## Ca2ZnAl6 in C2/m
PBEsol results
θD from elastic constants: 430.2 K

## Ir3Al5 in P2/m
rev-vdW-DF2 results
N(E) within ~0.2 eV of EF: 0.307 states/eV per atom

## CrNi2 in P63/mmc
PBEsol+SOC results
remark: doubtful
magnetic moment per atom: 0.05 μB per atom

## LiMoOsGa in F-43m
PET-MAD-S 1.6 (machine-learned potential) results
remark: without LO-TO splitting
highest Γ-point phonon frequency: 418 cm-1